## (101) face of alpha-cristobalite SiO2 with 2.4 O-bound trimethylsilyl groups and 2.4 OH groups per square nanometre, C atom (in a molecule with no bond to the surface; bonded to H and 2 N; C-N 1.32 to 1.35 Å) of intact adsorbed 1,2,4-triazole, adsorbed at an areal density of 0.61/nm²
r²SCAN ΔSCF on r²SCAN+rVV10 geometries results
remark: not checked against measurements; one of several forms of this termination
core-level C 1s binding-energy shift (relative to C bonded to H and 2 N in gaseous triazole, 1.32 and 1.36 Å from its heavy neighbours): -0.89 eV
initial-state part of the C 1s shift (relative to C bonded to H and 2 N in gaseous triazole, 1.32 and 1.36 Å from its heavy neighbours): 0.13 eV
final-state (screening) part of the C 1s shift (relative to C bonded to H and 2 N in gaseous triazole, 1.32 and 1.36 Å from its heavy neighbours): -1.02 eV

## a-HfO2 (6.7 OH/nm²), Cl atom (bonded to Sn; accepting an H bond from O; one of 3 alike) of intact adsorbed SnCl4, adsorbed at an areal density of 0.84/nm²
r²SCAN+rVV10 results
remark: one small patch, and a learned potential made the glass
bond length Cl-Sn: 2.42 Å
hydrogen-bond length from H to its acceptor (accepted from O): 2.21 Å
height above the adsorbate-free surface's top heavy atom: 0.6 Å